{"formula": "LaIrSn(20-21) surface", "sg": "P-62m, hexagonal", "xc": "r²SCAN", "surface energy [J/m2]": 1.1}